Calculations on neutral interstitial tellurium (Te_i) in AlAgSiTe4 in I-4, #82 (35 atoms per supercell, pure elements as reference) with WC (remark: doubtful: it includes the strain energy of another functional's geometry) yield a defect formation energy of 1.7 eV. With AM05, we obtain for the neutral silicon vacancy (VSi) in Lu2Si2O7 in P4_12_12, #92 (44 atoms per supercell, pure elements as reference) (remark: doubtful: it includes the strain energy of another functional's geometry) a defect formation energy of 12.9 eV.